Q: What does harmonic transition-state theory on RPBE//rev-vdW-DF2 give for cyclo[CH(O)CH2CH2CHCHCH2CH2CH](ads) + O(ads) → cyclo[CCH2CH2CH(O)CHCH2CH2CH](ads) + OH(ads) on Rh(111)?
A: The log10 of the forward rate constant in s⁻¹ (200 °C, per site at unit coverages) is 2.1, the log10 of the forward rate constant in s⁻¹ (300 °C, per site at unit coverages) is 4.1, the log10 of the forward rate constant in s⁻¹ (400 °C, per site at unit coverages) is 5.5 and the log10 of the backward rate constant in s⁻¹ (300 °C, per site at unit coverages) is 3.4.

Task: estimate the rev-vdW-DF2//r2SCAN+rVV10 result for the HBr/Si0.5Ge0.5(100) adsorption system, clean p(2×2) substrate with buckled dimers (coverage 0.82 per nm², reacted: split into Br (on Si) and H (on Ge), 1 Br-H bond opened) (remark: the same calculation in r2SCAN+rVV10 missed its lab check; one random arrangement of the alloy; other products may be lower).
Answer: reactive adsorption energy from the gas (negative if exothermic) -2.16 eV

Task: estimate the r2SCAN+rVV10 result for t-HfO2:Sc (P42/nmc) with 6.25% Sc on the cation sublattice and 1.56% charge-compensating V_O on the O sublattice (clamped to the polar phase's (111) plane at -2% biaxial strain, in its own lowest orientation, one quasi-random Hf30Sc2O63 cell) (remark: not checked against measurements; the tetragonal cell is distorted, and is tetragonal only on average).
Answer: shortest edge of the pseudocubic cell 5.057 Å, middle edge of the pseudocubic cell 5.061 Å and longest edge of the pseudocubic cell 5.180 Å

Q: What does RPBE//rev-vdW-DF2 give for Al(C2H5)2Cp adsorbed on Al-terminated RuAl(100) (remark: the same calculation in rev-vdW-DF2 missed its lab check)?
A: The formation energy (against Al(C2H5)2Cp(g)) is -0.21 eV and the formation energy (against Al(s), CH4(g) and H2(g)) is 9.54 eV.

Task: estimate the HSE06-D3(BJ)//r2SCAN+rVV10 result for an inhibitor layer of 1-hexyne (bound by BuCCH + H* → C6H11*) on OH-terminated amorphous SiO2 (4.1 OH nm⁻²) (1.45 nm² cell) (remark: r2SCAN+rVV10 missed its lab check on layers' densities and losses; one patch of a glass that a learned potential made; the slab has a lower form; this layer may not form).
Answer: reaction energy per added molecule (from 0 to 0.7 per nm²) -2.02 eV, reaction energy per added molecule (from 0.7 to 1.4 per nm²) -1.55 eV, reaction energy per added molecule (from 1.4 to 2.1 per nm²) -1.88 eV, reaction energy per added molecule (from 2.1 to 2.8 per nm²) -1.77 eV, reaction energy per added molecule (from 2.8 to 3.4 per nm²) -1.60 eV and reaction energy per added molecule (from 3.4 to 4.1 per nm²) -1.04 eV

Q: What does r2SCAN+rVV10 give for the reaction MoCl5 → MoCl4* + Cl* at a full inhibitor layer of acetylacetone (enol) (bound by Hacac + OH* → C5H7O2* + H2O; 2.8 per nm²), less one molecule per cell, on wurtzite CoO(0001) with 5.7 bridging OH per nm² (a model of cobalt's native oxide) (1.40 nm² cell)?
A: The Bader charge of the reacting Co atom at the transition state is 1.30 e, the Bader charge of the reacting O atom at the transition state is -0.81 e, the Bader charge of the reacting Mo atom at the transition state is 2.21 e and the Bader charge of the reacting Cl atom at the transition state is -0.67 e.

Task: estimate the transition-state theory on optB88-vdW//r2SCAN+rVV10 result for trihydrido(trimethylamine)aluminium adsorbed on pristine Ru(0001) (1.01 nm² cell) (remark: not checked against measurements).
Answer: Arrhenius activation energy of molecular desorption (250 °C) 3.79 eV, log10 of the rate constant of molecular desorption in s⁻¹ (150 °C) -27.6, log10 of the rate constant of molecular desorption in s⁻¹ (250 °C) -19.0, log10 of the rate constant of molecular desorption in s⁻¹ (350 °C) -13.1 and log10 of the rate constant of molecular desorption in s⁻¹ (450 °C) -8.9

Task: estimate the HSE06 hybrid DFT result for the As_N–V_Ga pair in wurtzite GaN (in its lowest form at each charge) (remark: not checked against measurements).
Answer: lowest principal value of the elastic dipole (positive if it expands the crystal) (charge -2, Fermi level at the valence band top) 1.9 eV, middle principal value of the elastic dipole (positive if it expands the crystal) (charge -2, Fermi level at the valence band top) 12.6 eV and highest principal value of the elastic dipole (positive if it expands the crystal) (charge -2, Fermi level at the valence band top) 20.0 eV

Task: estimate the HISS result for one added water molecule (whole or as two hydroxyls) in amorphous In-Ga oxide (In:Ga = 1:2) (mean over sites beside voids, Fermi level at the conduction band minimum, against water vapour) (remark: a learned potential made the glass; not checked against measurements, and a related check on crystals missed; without dispersion).
Answer: formation energy (charge 0, as two hydroxyls) -0.87 eV and formation energy (charge 0, as a whole molecule) -0.07 eV

Task: estimate the rev-vdW-DF2 result for SiCl3 adsorbed on the Ir (111) facet.
Answer: shortest bond from adsorbate Si to surface Ir 2.29 Å, shortest bond from adsorbate Cl to surface Ir 2.50 Å and longest Cl-Si bond length within the adsorbate 2.21 Å

Task: estimate the LAK on r2SCAN geometries result for an O atom (bonded to 2 In and 1 Ga at 1.87 to 2.11 Å) in InGaZnO4 in a low-density amorphous state at 5.53 g/cm³ (defect-free, quenched sample 4) (remark: such values missed their lab check; a learned potential made the glass).
Answer: quadrupole coupling C_Q of ¹⁷O 2.27 MHz

Task: estimate the rev-vdW-DF2 result for the reaction SiBr* → Br* + Si* on Si-terminated C54-TiSi2(111).
Answer: Si-Br distance in the transition state (breaking bond) 2.71 Å, magnitude of the transition state's imaginary frequency (rigid slab) 59 cm-1, net Bader charge on the adsorbate in the transition state -0.41 e and zero-point correction to the forward barrier -0.02 eV

Q: What does r2SCAN meta-GGA give for a near-interface O vacancy in SiO2/4H-SiC(1-100) (1.2 Å into the amorphous SiO2 from interface 2, at a site bonded to 2 Si, Fermi level at the VBM of 4H-SiC, against O2 molecules) (remark: one site in one model; the defect moves or rebonds away from this site; not checked against measurements)?
A: The formation energy (charge -1) is 7.94 eV and the formation energy (charge -2) is 9.96 eV.

Task: estimate the HSE06 ΔSCF on r2SCAN+rVV10 geometries result for an I atom (bonded to Al; one of 3 alike) of gaseous aluminium triiodide (AlI3) (isolated molecule) (remark: its lab check passed, but lacked some of these elements).
Answer: core-level I 3d5/2 binding energy (from the vacuum level, calibrated to one measured line) 626.57 eV and core-level I 3d5/2 binding-energy shift (relative to I bonded to H in gaseous HI) -0.99 eV

Task: estimate the LC-ωPBE-D3(BJ)/SMD//B3LYP-D4 result for the aqueous reaction H3PO4 + Hf(OH)3(NHHf(OH)3) → P(O)(OH)2(OHf(OH)3) + Hf(OH)3(NH2) (undissociated molecules at 1 mol/L in pure water, no explicit solvent) (remark: checked against only a few measurements).
Answer: Gibbs energy of reaction at 25 °C -87.2 kJ/mol

Task: estimate the scalar-relativistic r2SCAN result for an isolated pair of neutral K and Rh atoms (lowest electronic state found, classical scattering by the repulsive part of the potential, by centre-of-mass energy) (remark: not checked against measurements).
Answer: momentum-transfer cross section (at 100 eV) 3.80 Å², momentum-transfer cross section (at 300 eV) 2.39 Å², momentum-transfer cross section (at 1000 eV) 1.31 Å² and momentum-transfer cross section (at 3000 eV) 0.647 Å²

Task: estimate the r2SCAN+rVV10 result for the removal of one surface atom as MoF(g) on Mo(110)-(2×1)-O (0.5 ML, threefold hollow sites) after adsorption of 14.3 F atoms/nm² (1.12 nm² cell) (remark: not checked against measurements; a rebuilt layer, which a real surface needn't reach; an upper bound).
Answer: removal energy (at the easiest site found, with any ligands taken from the surface) 5.66 eV

Q: What does r2SCAN meta-GGA give for Ga-doped 4H-SiC (P6₃mc, 1.3×10²¹ cm⁻³, 2.78% of Si sites substituted) (periodic array of neutral dopants, site beside 4 C (hexagonal), at the undoped r2SCAN lattice, site symmetry 3m, no spin-orbit coupling) (remark: the same calculation in HSE06 missed its lab check; another form is close in energy, and other methods may prefer it)?
A: The computed change in the band gap (undoped host with as many holes in jellium) is 0.033 eV, the optical effective mass (undoped host with as many holes in jellium) is 1.07 m_e and the unscreened plasma energy (undoped host with as many holes in jellium) is 1.31 eV.

Q: What does r2SCAN+rVV10 give for a freestanding nanosheet of polar Pmn2_1-phase HfO2 with (101) faces and 6 cation layers (indexed on a 3.4 × 5.1 × 3.8 Å cell, with 1 × (OH⁻ added on the positive face and H⁺ added on the negative face) per 26 Å² cell, faces named by its polarization as cut) (remark: not checked against measurements; the film left that phase as it relaxed, and what it became depends on the search)?
A: The excess energy per surface area (mean of both faces, relative to the crystal and free H2O at 0 K) is 1.544 J/m² and the energy relative to the bulk monoclinic (P21/c) phase and free H2O at 0 K is 529.8 meV per cation.

Task: estimate the transition-state theory on HSE06-D3(BJ)//r2SCAN+rVV10 with a ωB97M-V cluster correction result for the etch step (*O)2(*SiH)SiF + HF(g) + H2O(g) → (*O)(*SiH)SiF2 + *OH + H2O(g) (HF breaking the Si-O back bond, with H2O as the proton's relay; O inserted in two of its back bonds) on (100) silicon with a 2×1 dimer reconstruction and every dimer atom singly H-terminated (1.18 nm² cell) (remark: r2SCAN+rVV10 missed its lab check on barriers).
Answer: log10 of the rate constant of crossing the barrier in s⁻¹ (from the adsorbed state, 25 °C) -0.9, log10 of the rate constant of crossing the barrier in s⁻¹ (from the adsorbed state, 250 °C) 4.4 and log10 of the rate constant of crossing the barrier in s⁻¹ (from the adsorbed state, 600 °C) 7.1

Q: What does ωB97M-V//ωB97X-D3(BJ) give for H⁻ formation from gas-phase Nb(O)H2⁻ by neutral loss of Nb(O)H (remark: not checked against measurements)?
A: The dissociation energy at 0 K is 3.68 eV.

Task: estimate the PBEsol (partly with r2SCAN force constants) + T-matrix and Boltzmann transport result for Ga_In in cubic In2O3 (S6-symmetric In site, neutral, 1e20 defects/cm³, 300 K, relaxation-time approximation) (remark: the same calculation in r2SCAN missed its lab check).
Answer: phonon frequency (below which 50% of the heat is carried) 1.5 THz and phonon mean free path (below which 50% of the heat is carried) 120 nm

Task: estimate the ωB97M-V//PBE0-D3(BJ) result for the gas-phase reaction AsH2(SiH3) → AsH + SiH4 (remark: not checked against measurements).
Answer: reaction enthalpy at 298 K 174.5 kJ/mol, Gibbs energy of reaction at 298 K and 1 bar 139 kJ/mol, Gibbs energy of reaction at 500 K and 1 bar 115 kJ/mol and Gibbs energy of reaction at 700 K and 1 bar 92 kJ/mol

Q: What does PBE0-D3(BJ)/SMD//B3LYP-D4 give for Si–N bond scission in Si(CH2SiH3)(OH)2-NHSiH3, a molecular model of SiCN, via acidic hydrolysis with H3O⁺ in water (3 further explicit waters, etchant at 1 mol/L, associative path) (remark: this method missed its lab check; the change with temperature is unreliable; ωB97M-V's Si-N barriers are far below those from measured etch rates)?
A: The log10 of the Eyring rate per bond in s⁻¹ (80 °C, 1 mol/L of etchant) is 4.8 and the log10 of the Eyring rate per bond in s⁻¹ (160 °C, 1 mol/L of etchant) is 4.3.

Task: estimate the HSE06 hybrid DFT result for a vacancy of O next to a vacancy of O in monoclinic ZrO2 [P21/c] (charge -1, spin 1/2, on the O site with 4 Zr at a mean 2.21 Å and the O site with 4 Zr at a mean 2.21 Å, about Ci symmetry, nucleus: Zr with 6 O at 2.05 to 2.26 Å, 3.46 Å from the atom with the most spin, mean of 2 alike) (remark: hardly checked against measurements for such a metal; much of the isotropic part may be the PAW potential's error; the isotropic part is numerically unsure by about 3 MHz; the orbital term is left out, and may be large; the isotropic part lacks core polarization).
Answer: isotropic ⁹¹Zr hyperfine coupling a -1.21 MHz

Q: What does HSE06 on r2SCAN geometries give for an O atom (bonded to 2 In and 1 Ga; 1.63 Å from the defect) at interstitial H (charge -1; as a hydroxyl; nearest metals In at 2.5 Å, Ga at 2.5 Å, In at 2.6 Å, In at 2.6 Å and In at 2.9 Å) in non-crystalline In-Ga oxide of metal composition In:Ga = 2:1 (remark: such values missed their lab check; a learned potential made the glass; it may ionize in a larger cell; metals trap two of the electrons, and in HSE06 such forms are almost never as stable as charge +1; includes a lasting rearrangement of the glass)?
A: The quadrupole coupling C_Q of ¹⁷O is 4.79 MHz.

Q: What does r2SCAN-D4//ωB97X-D3(BJ) give for the gas-phase dissociative electron attachment e⁻ + Hf(OMe)4(AsH3) → Hf(OMe)3(AsH3) + OCH3⁻ (remark: not checked against measurements)?
A: The thermochemical threshold energy at 0 K is 3.39 eV.

Q: What does r2SCAN + harmonic transition-state theory give for an additional Cl atom in a-TaN (mean over cells, no tunneling) (remark: not checked against measurements; an unconverged hop may be higher; a most stable site has a host atom moved to another place, and a lower one may have been missed; the glass itself settled at a site, which makes this unsure; the glass itself settled at a saddle, which makes this unsure; mostly host atoms move at a saddle, so the prefactor is poor; leaves out a cell with no converged saddle; for H in metallic glasses such barriers are mostly above the measured ones; a learned potential made the glass; may be off by several orders of magnitude)?
A: The log10 of the diffusivity in m²/s (25 °C) is -85.7, the log10 of the diffusivity in m²/s (100 °C) is -69.9 and the log10 of the diffusivity in m²/s (400 °C) is -41.8.

Task: estimate the rev-vdW-DF2 result for the reaction 12/7 Ni2Si(s) + Ni(CH2CHCH2)2(g) → 1/7 Ni31Si12(s) + 7/2 C(s) + 5/2 CH4(g) (remark: this method missed its lab check, putting depositions too far uphill).
Answer: electronic reaction energy -4.05 eV, reaction free energy with each gas at 1 bar (200 °C) -4.83 eV, reaction free energy with each gas at 1 bar (300 °C) -4.98 eV and reaction free energy with each gas at 1 bar (400 °C) -5.12 eV

Task: estimate the PBEsol (partly with r2SCAN force constants) + T-matrix and Boltzmann transport result for Co_Ga in β-Ga2O3 [C2/m] (octahedral Ga site, neutral, 1e20 defects/cm³, axes b < c < a) (remark: the same calculation in r2SCAN missed its lab check).
Answer: lattice thermal conductivity at 300 K (along a) 12.3 W/(m K), lattice thermal conductivity at 300 K (along b) 20.4 W/(m K) and lattice thermal conductivity at 300 K (perpendicular to a and b) 16.1 W/(m K)

Task: estimate the TASK result for an N vacancy near the interface of SiO2 on Si3N4 (3.1 Å into the amorphous Si3N4 from interface 1, at a site bonded to 3 Si) (remark: one site in one model; the same calculation in HSE06 missed its lab check).
Answer: effective correlation energy U (charge +2) -0.50 eV, effective correlation energy U (charge +1) 1.84 eV and effective correlation energy U (charge 0) 0.92 eV

Q: What does r2SCAN meta-GGA give for an O vacancy near the interface of amorphous HfO2 on amorphous InGa3Zn2O8 (6.3 Å into the amorphous InGa3Zn2O8 from interface 1, total charge +2, reaction: H in the O vacancy + H on a nearby anion → the vacancy + H2) (remark: one path at one site in one model; the H2 is bound to the site; a doubtful saddle; the end was held apart, and is no minimum; no saddle lies above both ends; not checked against measurements)?
A: The reverse barrier is 0.00 eV.